Relaxed structures from a DFT study of Ga on As's site near the interface of Al2O3 on cation-terminated In0.5Ga0.5As(001)

They can include metastable forms and reference structures, such as a clean host or a free molecule. Learned potentials proposed many of the starting structures, and made any amorphous part.

A periodic cell (Al58As47Ga29H2In28O98), relaxed in HSE06:
262
Lattice="11.849 0 0 0 11.7451 0 0.4268 0.5867 31.418" pbc="T T T"
In 6.508 5.681 0.035
In 0.494 0.123 0.077
Ga 9.079 3.159 0.074
O 7.884 10.628 0.115
Ga 2.674 3.331 0.22
In 11.418 6.648 0.267
In 6.153 0.085 0.459
Ga 2.937 9.188 0.849
Ga 8.969 9.308 0.842
As 4.404 4.751 1.517
As 10.253 4.747 1.637
As 7.658 1.836 1.666
As 1.694 1.696 1.815
As 1.548 7.501 1.823
As 7.51 7.546 1.772
As 10.544 10.806 1.897
As 4.449 10.652 2.012
In 0.057 3.257 3.081
In 5.95 3.299 3.089
Ga 3.127 6.117 3.168
Ga 8.893 6.141 3.216
Ga 9.034 0.412 3.261
In 0.093 9.148 3.316
Ga 3.005 0.357 3.38
In 6.041 9.074 3.371
As 1.674 4.688 4.597
As 4.435 1.835 4.686
As 10.357 1.894 4.706
As 7.565 4.683 4.657
As 4.362 7.622 4.724
As 10.296 7.631 4.676
As 1.692 10.568 4.8
As 7.615 10.705 4.776
Ga 2.989 3.227 6.102
In 0.123 6.19 6.095
In 6.025 6.168 6.135
In 11.885 0.324 6.166
Ga 8.959 3.309 6.176
Ga 3.042 9.087 6.225
Ga 8.973 9.135 6.16
In 5.94 0.476 6.333
As 1.683 1.749 7.629
Ga 7.888 1.717 7.646
As 4.371 4.695 7.552
As 10.417 4.726 7.589
As 1.687 7.6 7.644
As 7.608 7.636 7.619
As 4.422 10.538 7.649
As 10.346 10.552 7.66
Ga 9.005 6.134 9.027
Ga 3.005 0.213 9.083
In 5.779 3.172 9.091
In 11.922 3.196 9.099
Ga 3.047 6.127 9.104
In 11.907 9.037 9.104
In 6.026 9.087 9.117
Ga 9.003 0.26 9.222
As 7.646 4.54 10.416
As 4.373 1.633 10.606
As 1.681 4.668 10.564
As 4.462 7.542 10.56
As 10.344 7.536 10.583
As 1.658 10.493 10.571
As 7.653 10.472 10.624
As 10.452 1.674 10.651
In 6.086 0.242 12.05
Ga 3.029 3.197 12.018
Ga 9.027 3.16 12.001
In 6.075 6.039 12
Ga 3.035 8.994 11.976
In 11.959 6.109 12.087
Ga 8.973 8.969 12.059
In 11.997 11.945 12.139
As 4.416 10.465 13.372
As 1.695 1.778 13.533
As 7.642 1.78 13.497
As 4.442 4.616 13.477
As 10.37 4.607 13.537
As 10.33 10.436 13.511
As 7.656 7.485 13.556
As 1.68 7.613 13.556
Ga 3.117 11.977 14.787
Ga 3.076 6.091 14.929
In 6.01 9.071 14.876
Ga 9.002 11.991 14.893
In 5.989 3.166 15.011
In 11.937 3.188 15.104
Ga 9.036 6.018 15.071
In 11.829 8.967 15.078
As 1.618 10.681 16.228
As 7.463 10.715 16.295
As 4.532 1.456 16.358
As 4.515 7.53 16.382
As 10.374 1.558 16.491
As 7.652 4.516 16.535
As 1.777 4.684 16.48
As 10.401 7.405 16.678
Ga 2.919 9.03 17.418
Ga 8.777 9.082 17.498
Ga 3.083 2.896 17.641
In 6.434 6.424 17.803
In 0.43 0.487 18.017
Ga 8.879 2.792 18.005
O 1.541 7.987 18.159
In 6.104 0.369 18.286
In 0.517 6.175 18.298
O 7.394 8.142 18.391
O 1.628 2.119 18.59
O 7.853 1.473 18.929
O 4.345 3.331 18.952
H 9.655 3.679 19.019
O 2.851 9.999 19.091
O 8.776 10.145 19.11
O 3.386 6.018 19.519
O 4.363 0.696 19.605
Al 1.38 8.972 19.592
O 5.761 10.254 19.664
O 0.741 4.623 19.761
Al 4.59 4.834 19.799
O 6.081 5.825 19.789
Al 7.248 9.287 19.751
O 11.538 9.343 19.841
O 11.667 11.769 19.936
Al 1.178 2.957 20.076
Al 10.215 10.636 20.124
Al 4.069 10.785 20.146
O 11.822 6.962 20.464
Al 4.406 2.244 20.582
Al 8.038 1.476 20.752
O 11.495 2.501 20.824
O 6.304 2.212 20.898
Al 3.124 6.811 21.001
O 2.297 8.319 20.953
O 9.599 0.486 21.108
O 2.627 2.935 21.092
Al 0.486 5.516 21.244
O 7.223 8.206 21.188
Al 11.042 8.34 21.334
O 4.78 4.023 21.382
Al 6.226 6.71 21.355
O 9.621 9.527 21.396
O 8.6 3.097 21.494
Al 11.454 0.84 21.619
O 3.221 10.626 21.794
Al 10.326 3.284 21.943
Al 6.741 3.689 21.908
O 7.377 11.939 21.926
O 2.147 5.661 21.99
O 4.581 6.931 21.981
O 4.34 1.196 22.175
O 10.988 4.911 22.228
O 1.277 0.929 22.384
Al 3.098 4.086 22.439
O 6.963 5.439 22.35
O 9.928 7.39 22.463
Al 8.527 8.55 22.485
O 0.371 9.048 22.522
Al 2.186 9.256 22.464
Al 6.018 1.094 22.618
Al 9.015 11.499 22.801
Al 2.901 12.113 22.818
O 10.899 11.437 23.004
O 11.038 2.331 23.257
O 6.561 2.697 23.354
Al 10.312 6.032 23.486
O 1.635 3.752 23.609
O 2.912 8.107 23.625
O 8.583 9.963 23.649
O 4.184 4.767 23.695
Al 1.063 2.066 23.784
Al 3.832 6.569 23.8
O 7.63 7.693 23.824
Al 11.837 10.226 23.805
O 8.882 1.163 23.95
Al 7.315 5.991 24.034
O 1.821 10.335 24.055
O 8.982 5.185 24.24
O 6.212 0.468 24.382
O 2.825 1.292 24.356
O 11.778 6.365 24.439
Al 7.377 1.779 24.591
Al 1.21 5.114 24.724
O 5.297 6.822 24.737
Al 10.337 1.702 24.915
Al 2.426 8.983 25.085
Al 8.2 8.952 25.084
O 12.115 1.471 25.234
Al 5.06 4.687 25.244
O 6.823 4.804 25.242
O 2.653 5.951 25.244
O 11.052 9.572 25.231
O 6.379 9.562 25.39
O 9.497 7.582 25.546
Al 8.558 4.16 25.721
Al 11.424 7.782 25.698
O 10.262 3.381 25.797
Al 3.721 1.489 25.881
Al 5.418 8.176 25.889
Al 6.114 11.244 25.868
O 7.867 2.534 26.044
O 4.64 3.06 25.965
O 1.268 8.327 26.204
O 3.749 8.773 26.206
O 9.775 0.524 26.288
O 1.055 4.325 26.309
O 4.612 11.841 26.542
O 8.616 9.722 26.674
Al 10.31 10.528 26.688
Al 0.765 1.071 26.837
O 4.544 5.389 26.904
Al 2.636 5.128 27.014
O 2.419 1.51 27.117
Al 11.445 3.686 27.097
O 11.154 6.591 27.052
Al 9.391 6.68 27.054
O 6.584 7.496 27.084
O 12.122 11.199 27.058
O 6.98 12.076 27.218
O 8.725 5.079 27.254
Al 8.483 1.321 27.38
Al 2.622 8.117 27.589
Al 4.864 3.695 27.733
O 11.576 2.088 27.875
O 1.937 6.477 27.977
Al 7.646 8.871 28.019
Al 5.606 6.364 28.129
O 3.115 3.836 28.203
O 10.84 9.484 28.203
Al 12.127 6.232 28.447
O 4.181 7.589 28.404
O 6.074 9.734 28.429
Al 5.436 12.147 28.354
O 4.926 2.127 28.469
O 8.739 2.713 28.526
O 6.259 4.655 28.48
O 8.877 7.501 28.46
Al 0.391 10.428 28.605
Al 7.997 4.266 28.724
O 11.769 4.521 28.686
O 1.985 9.55 28.679
Al 3.097 1.98 28.751
O 9.264 12.109 28.842
O 3.732 11.929 29.137
Al 10.634 1.393 29.245
Al 10.002 8.511 29.448
Al 5.211 8.595 29.417
O 8.456 9.55 29.491
O 11.46 7.225 29.673
O 11.795 11.771 29.728
O 6.19 7.144 29.752
Al 3.046 10.502 29.754
Al 8.085 11.202 29.775
O 6.526 12.059 29.837
O 1.73 2.147 29.908
Al 0.649 3.553 30.017
O 8.308 4.791 30.442
O 10.895 2.697 30.554
O 4.197 9.406 30.574
H 4.147 3.277 30.666
O 1.501 4.661 31.063
O 10.44 8.826 31.176
O 2.169 10.805 31.245

A periodic cell (Al58As47Ga29H2In28O98, charge -1, net moment 1 μB), relaxed in HSE06:
262
Lattice="11.849 0 0 0 11.7451 0 0.4268 0.5867 31.418" pbc="T T T"
In 6.509 5.662 0.035
In 0.494 0.103 0.096
Ga 9.075 3.143 0.081
O 7.888 10.612 0.12
Ga 2.68 3.326 0.234
In 11.411 6.632 0.276
In 6.151 0.067 0.47
Ga 2.933 9.173 0.853
Ga 8.972 9.29 0.85
As 4.402 4.743 1.52
As 10.258 4.722 1.642
As 7.655 1.822 1.669
As 7.521 7.503 1.747
As 1.694 1.687 1.813
As 1.546 7.484 1.823
As 10.555 10.783 1.893
As 4.444 10.632 2.014
In 0.054 3.227 3.108
In 5.941 3.284 3.104
Ga 3.114 6.095 3.185
Ga 8.89 6.109 3.224
Ga 9.038 0.382 3.258
In 6.03 9.004 3.33
In 0.094 9.128 3.33
Ga 3.005 0.353 3.386
As 1.681 4.657 4.618
As 4.447 1.803 4.698
As 10.335 1.878 4.714
As 7.555 4.666 4.668
As 4.352 7.601 4.73
As 10.306 7.592 4.676
As 7.621 10.601 4.684
As 1.69 10.561 4.803
Ga 3.027 3.219 6.133
In 0.117 6.155 6.119
Ga 8.975 9.106 6.145
In 11.876 0.317 6.171
In 6.023 0.375 6.245
Ga 8.906 3.252 6.214
In 6.004 6.141 6.159
Ga 3.039 9.081 6.237
Ga 7.737 1.708 7.649
As 1.677 1.75 7.631
As 4.388 4.676 7.613
As 10.378 4.71 7.599
As 1.677 7.594 7.649
As 7.602 7.629 7.62
As 4.427 10.546 7.63
As 10.331 10.542 7.651
Ga 3.039 0.248 9.082
In 5.948 3.15 9.057
In 11.91 3.202 9.1
Ga 3.05 6.128 9.102
Ga 8.998 6.145 9.057
In 6.02 9.096 9.111
In 11.911 9.059 9.094
Ga 8.957 0.284 9.164
As 7.628 4.638 10.504
As 4.394 1.707 10.582
As 10.409 1.692 10.634
As 1.669 4.681 10.566
As 4.447 7.564 10.566
As 10.347 7.571 10.587
As 1.661 10.529 10.559
As 7.644 10.491 10.619
In 6.066 0.279 12.017
Ga 3.031 3.211 12.005
Ga 9.016 3.208 11.997
In 6.071 6.106 12.039
Ga 3.024 9.025 11.966
In 11.98 0.239 12.112
In 11.951 6.13 12.08
Ga 8.964 8.999 12.058
As 4.412 10.494 13.366
As 1.685 1.802 13.526
As 7.637 1.799 13.487
As 4.432 4.644 13.48
As 10.37 4.633 13.549
As 10.328 10.468 13.508
As 7.656 7.538 13.593
As 1.675 7.634 13.554
Ga 3.105 11.999 14.774
Ga 8.997 0.277 14.885
Ga 3.069 6.11 14.926
In 6 9.116 14.884
In 5.985 3.184 14.994
In 11.938 3.21 15.099
Ga 9.031 6.042 15.074
In 11.822 8.988 15.064
As 1.614 10.696 16.227
As 4.527 1.475 16.349
As 7.466 10.743 16.306
As 4.511 7.555 16.38
As 10.371 1.585 16.492
As 7.644 4.53 16.535
As 1.776 4.701 16.486
As 10.4 7.427 16.681
Ga 2.912 9.044 17.415
Ga 8.772 9.096 17.497
Ga 3.082 2.911 17.635
In 6.425 6.439 17.794
In 0.424 0.503 18.006
Ga 8.875 2.817 18.004
O 1.543 7.994 18.167
In 6.104 0.388 18.271
In 0.504 6.186 18.29
O 7.393 8.151 18.393
O 1.631 2.127 18.592
O 7.855 1.49 18.932
O 4.345 3.336 18.956
H 9.646 3.698 19.029
O 2.847 10.01 19.096
O 8.775 10.15 19.119
O 3.391 6.021 19.524
O 4.369 0.701 19.607
Al 1.383 8.982 19.595
O 5.756 10.252 19.675
O 0.74 4.63 19.763
Al 4.597 4.84 19.798
O 6.085 5.832 19.789
Al 7.244 9.293 19.752
O 11.541 9.349 19.851
O 11.668 11.774 19.932
Al 1.179 2.966 20.074
Al 10.218 10.639 20.124
Al 4.072 10.79 20.145
O 11.82 6.968 20.473
Al 4.407 2.25 20.578
Al 8.042 1.481 20.749
O 11.5 2.505 20.828
O 6.306 2.216 20.902
Al 3.126 6.815 21.003
O 2.3 8.324 20.956
O 9.603 0.492 21.11
O 2.628 2.939 21.093
Al 0.486 5.521 21.245
O 7.226 8.209 21.191
Al 11.044 8.346 21.34
O 4.783 4.028 21.383
Al 6.228 6.714 21.355
O 9.625 9.537 21.405
O 8.602 3.1 21.499
Al 11.458 0.84 21.612
O 3.224 10.63 21.799
Al 10.329 3.286 21.946
Al 6.743 3.693 21.91
O 7.381 11.941 21.924
O 2.149 5.665 21.994
O 4.583 6.933 21.983
O 4.341 1.205 22.175
O 10.989 4.914 22.231
O 1.279 0.931 22.383
Al 3.099 4.088 22.437
O 6.964 5.443 22.353
O 9.929 7.394 22.467
Al 8.529 8.554 22.487
O 0.375 9.049 22.527
Al 2.19 9.259 22.468
Al 6.021 1.099 22.61
Al 9.02 11.496 22.797
Al 2.905 12.12 22.815
O 10.905 11.438 23.003
O 11.041 2.336 23.263
O 6.564 2.699 23.355
Al 10.31 6.035 23.489
O 1.637 3.751 23.608
O 2.916 8.108 23.627
O 4.186 4.765 23.696
O 8.583 9.965 23.653
Al 1.062 2.067 23.784
Al 3.835 6.568 23.801
O 7.634 7.694 23.827
Al 11.84 10.228 23.808
O 8.887 1.159 23.947
Al 7.31 5.993 24.039
O 1.822 10.334 24.061
O 8.98 5.186 24.243
O 6.215 0.465 24.376
O 2.826 1.291 24.356
O 11.779 6.364 24.44
Al 7.382 1.773 24.585
Al 1.211 5.114 24.723
O 5.304 6.824 24.733
Al 10.338 1.7 24.917
Al 2.427 8.98 25.087
Al 8.202 8.95 25.086
O 12.117 1.464 25.233
Al 5.062 4.675 25.243
O 6.822 4.8 25.242
O 2.653 5.952 25.242
O 11.053 9.569 25.231
O 6.381 9.56 25.389
O 9.502 7.579 25.548
Al 8.559 4.157 25.722
Al 11.426 7.779 25.702
O 10.265 3.378 25.8
Al 3.723 1.482 25.881
Al 5.421 8.174 25.891
Al 6.117 11.242 25.864
O 7.872 2.528 26.035
O 4.643 3.051 25.962
O 1.269 8.322 26.204
O 3.751 8.769 26.206
O 9.777 0.518 26.287
O 1.058 4.319 26.306
O 4.613 11.833 26.536
O 8.619 9.719 26.673
Al 10.312 10.523 26.689
Al 0.77 1.062 26.836
O 4.544 5.382 26.897
Al 2.638 5.122 27.013
O 2.422 1.501 27.117
Al 11.451 3.678 27.099
O 11.158 6.582 27.053
Al 9.394 6.675 27.056
O 6.589 7.489 27.078
O 12.126 11.19 27.056
O 6.983 12.07 27.214
O 8.722 5.077 27.254
Al 8.485 1.317 27.382
Al 2.626 8.109 27.589
Al 4.865 3.687 27.732
O 11.576 2.076 27.869
O 1.938 6.47 27.974
Al 7.649 8.868 28.02
Al 5.61 6.358 28.126
O 3.118 3.828 28.197
O 10.845 9.473 28.197
O 4.184 7.579 28.398
O 6.072 9.722 28.422
Al 5.444 12.137 28.358
O 4.929 2.117 28.462
O 8.715 2.709 28.515
O 6.256 4.649 28.475
Al 12.129 6.222 28.451
O 8.879 7.497 28.459
Al 0.399 10.414 28.602
Al 7.992 4.261 28.725
O 11.774 4.509 28.686
O 1.993 9.54 28.674
Al 3.1 1.972 28.755
O 9.274 12.109 28.845
O 3.739 11.919 29.133
Al 10.659 1.37 29.252
Al 10.006 8.504 29.449
Al 5.214 8.583 29.417
O 8.463 9.551 29.482
O 6.194 7.133 29.745
O 11.461 7.215 29.673
O 11.809 11.752 29.725
Al 3.053 10.492 29.755
Al 8.097 11.201 29.784
O 6.534 12.049 29.836
O 1.726 2.133 29.898
Al 0.653 3.541 30.024
O 8.31 4.778 30.437
O 10.897 2.682 30.547
O 4.199 9.393 30.57
H 4.134 3.259 30.663
O 1.509 4.654 31.055
O 10.445 8.82 31.17
O 2.17 10.79 31.239

A periodic cell (Al58As47Ga29H2In28O98, charge -2), relaxed in HSE06:
262
Lattice="11.849 0 0 0 11.7451 0 0.4268 0.5867 31.418" pbc="T T T"
In 6.512 5.648 0.038
In 0.499 0.085 0.114
Ga 9.075 3.131 0.088
O 7.898 10.601 0.124
Ga 2.693 3.326 0.24
In 11.407 6.621 0.284
In 6.158 0.053 0.481
Ga 2.936 9.161 0.859
Ga 8.978 9.275 0.86
As 4.404 4.739 1.523
As 10.266 4.701 1.644
As 7.657 1.813 1.674
As 7.53 7.474 1.735
As 1.713 1.679 1.807
As 1.551 7.47 1.824
As 10.57 10.762 1.89
As 4.448 10.617 2.018
In 0.069 3.206 3.116
In 5.933 3.273 3.121
Ga 3.112 6.082 3.203
Ga 8.887 6.08 3.233
Ga 9.052 0.359 3.254
In 6.026 8.959 3.314
In 0.104 9.11 3.345
Ga 3.023 0.357 3.399
As 1.691 4.636 4.632
As 7.645 10.531 4.624
As 4.473 1.778 4.726
As 10.343 1.863 4.704
As 7.551 4.647 4.682
As 4.353 7.588 4.741
As 10.32 7.554 4.672
As 1.702 10.556 4.8
In 0.115 6.125 6.144
Ga 8.985 9.073 6.129
In 6.131 0.322 6.208
In 11.881 0.308 6.172
Ga 3.057 3.22 6.162
Ga 8.879 3.181 6.225
In 5.987 6.111 6.187
Ga 3.048 9.087 6.253
As 1.672 1.755 7.635
As 10.343 4.692 7.603
As 1.671 7.598 7.649
As 7.596 7.624 7.62
As 10.347 10.508 7.63
As 4.444 10.571 7.616
Ga 7.651 1.73 7.686
As 4.381 4.676 7.672
In 6.036 3.139 9.031
Ga 3.062 0.279 9.088
Ga 8.939 0.269 9.066
In 11.894 3.207 9.104
Ga 3.035 6.14 9.097
Ga 8.981 6.143 9.078
In 6.01 9.104 9.106
In 11.92 9.062 9.094
As 10.362 1.696 10.606
As 4.388 1.776 10.579
As 1.649 4.697 10.57
As 7.588 4.702 10.556
As 4.428 7.584 10.572
As 10.337 7.592 10.588
As 7.637 10.512 10.601
As 1.657 10.558 10.553
In 6.047 0.314 11.977
Ga 3.012 3.222 12.004
Ga 8.992 3.24 11.977
Ga 8.946 9.024 12.05
Ga 3.012 9.052 11.959
In 11.958 0.275 12.085
In 11.933 6.147 12.077
In 6.062 6.162 12.068
As 4.408 10.522 13.356
As 1.662 1.821 13.53
As 7.627 1.814 13.475
As 4.416 4.669 13.48
As 10.32 10.493 13.501
As 10.357 4.647 13.552
As 7.65 7.584 13.622
As 1.665 7.651 13.552
Ga 3.09 12.016 14.762
Ga 8.987 0.3 14.876
Ga 3.058 6.126 14.923
In 5.985 9.154 14.889
In 5.974 3.2 14.975
In 11.81 9.006 15.05
In 11.924 3.228 15.096
Ga 9.02 6.059 15.071
As 1.606 10.707 16.224
As 4.517 1.491 16.34
As 7.464 10.766 16.316
As 4.502 7.575 16.379
As 10.36 1.605 16.496
As 7.631 4.54 16.533
As 1.768 4.714 16.488
As 10.394 7.443 16.68
Ga 2.901 9.056 17.413
Ga 8.764 9.107 17.495
Ga 3.076 2.923 17.629
In 6.413 6.451 17.785
In 0.415 0.517 17.995
Ga 8.867 2.839 18.002
O 1.542 7.998 18.176
In 6.1 0.409 18.256
In 0.487 6.196 18.279
O 7.388 8.157 18.396
O 1.63 2.132 18.594
O 7.853 1.505 18.936
O 4.343 3.338 18.959
H 9.634 3.717 19.036
O 2.84 10.02 19.101
O 8.771 10.152 19.129
O 3.395 6.024 19.528
O 4.373 0.704 19.611
Al 1.383 8.988 19.598
O 5.747 10.244 19.689
O 0.738 4.637 19.765
Al 4.601 4.843 19.796
O 6.088 5.836 19.79
Al 7.238 9.296 19.752
O 11.542 9.353 19.861
O 11.666 11.778 19.929
Al 1.179 2.974 20.071
Al 10.217 10.642 20.123
Al 4.072 10.792 20.143
O 11.817 6.974 20.482
Al 4.405 2.255 20.574
Al 8.043 1.486 20.746
O 11.502 2.508 20.833
O 6.306 2.219 20.907
Al 3.126 6.818 21.004
O 2.301 8.328 20.96
O 9.605 0.497 21.112
O 2.626 2.943 21.094
Al 0.485 5.525 21.245
O 7.229 8.211 21.195
Al 11.046 8.351 21.345
O 4.784 4.032 21.384
Al 6.229 6.716 21.353
O 9.628 9.546 21.415
O 8.603 3.103 21.505
Al 11.461 0.839 21.605
O 3.225 10.634 21.804
Al 10.331 3.288 21.949
Al 6.744 3.696 21.912
O 7.383 11.943 21.922
O 2.149 5.668 21.996
O 4.585 6.934 21.986
O 4.341 1.212 22.176
O 10.988 4.917 22.234
O 1.279 0.933 22.383
Al 3.1 4.091 22.435
O 6.963 5.446 22.356
O 9.929 7.399 22.472
Al 8.529 8.557 22.489
O 0.378 9.05 22.533
Al 2.193 9.262 22.471
Al 6.023 1.102 22.604
Al 9.024 11.494 22.792
Al 2.907 12.126 22.813
O 10.91 11.44 23.003
O 11.042 2.343 23.27
O 6.565 2.7 23.357
Al 10.309 6.037 23.491
O 1.639 3.751 23.608
O 2.919 8.109 23.629
O 4.187 4.764 23.697
O 8.583 9.967 23.656
Al 1.06 2.068 23.784
Al 3.839 6.568 23.802
O 7.638 7.694 23.83
Al 11.842 10.23 23.812
O 8.891 1.155 23.944
Al 7.306 5.996 24.043
O 1.823 10.333 24.067
O 8.98 5.187 24.245
O 6.217 0.463 24.371
O 2.827 1.29 24.356
O 11.78 6.363 24.441
Al 7.386 1.769 24.58
Al 1.212 5.113 24.723
O 5.31 6.827 24.729
Al 10.339 1.697 24.919
Al 8.205 8.949 25.088
Al 2.428 8.979 25.089
O 12.119 1.457 25.232
Al 5.064 4.664 25.242
O 6.823 4.797 25.242
O 2.653 5.952 25.24
O 11.054 9.566 25.231
O 6.383 9.558 25.388
O 9.507 7.576 25.551
Al 8.561 4.153 25.724
Al 11.428 7.776 25.706
O 10.269 3.376 25.802
Al 3.725 1.474 25.882
Al 5.425 8.173 25.892
Al 6.119 11.24 25.86
O 7.877 2.523 26.028
O 4.648 3.042 25.959
O 1.271 8.319 26.205
O 3.753 8.764 26.205
O 9.778 0.512 26.286
O 1.061 4.313 26.303
O 4.615 11.824 26.53
O 8.621 9.716 26.673
Al 10.315 10.519 26.691
Al 0.773 1.054 26.836
O 4.546 5.375 26.89
Al 2.641 5.116 27.012
O 2.425 1.493 27.116
Al 11.456 3.67 27.102
O 11.162 6.575 27.055
Al 9.399 6.67 27.058
O 6.595 7.482 27.072
O 12.131 11.182 27.054
O 6.986 12.066 27.21
O 8.722 5.075 27.254
Al 8.488 1.313 27.384
Al 2.63 8.101 27.59
Al 4.867 3.679 27.73
O 11.576 2.065 27.865
O 1.94 6.463 27.971
Al 7.652 8.864 28.021
Al 5.614 6.352 28.123
O 3.122 3.82 28.189
O 10.851 9.463 28.192
O 4.189 7.57 28.393
O 6.072 9.712 28.416
Al 5.452 12.128 28.363
O 4.932 2.107 28.456
O 8.696 2.705 28.506
O 6.254 4.644 28.47
Al 12.133 6.212 28.456
O 8.882 7.495 28.458
Al 0.407 10.402 28.6
Al 7.99 4.257 28.727
O 11.781 4.498 28.685
O 2.002 9.532 28.67
Al 3.103 1.963 28.758
O 9.285 12.109 28.846
O 3.746 11.908 29.131
Al 10.683 1.351 29.259
Al 5.218 8.572 29.417
Al 10.01 8.498 29.45
O 8.469 9.552 29.475
O 6.2 7.124 29.738
O 11.464 7.208 29.673
O 11.825 11.736 29.724
Al 3.06 10.483 29.758
Al 8.111 11.2 29.792
O 6.543 12.039 29.836
O 1.724 2.12 29.888
Al 0.658 3.53 30.031
O 8.314 4.768 30.433
O 10.902 2.67 30.542
H 4.13 3.256 30.649
O 4.204 9.381 30.568
O 1.52 4.648 31.047
O 10.448 8.815 31.166
O 2.176 10.776 31.236
